DFT results

V₁₀Mn(001) surface (C2/m), 9.7 Å film by DFT-r2SCAN -> density of states within about 0.2 eV of the Fermi level 1.346 states/eV per atom
FeBi₂HfO₆ (P2₁/c) by DFT-r2SCAN -> lattice constant a 5.557 Å, lattice constant b 6.039 Å, lattice constant c 9.483 Å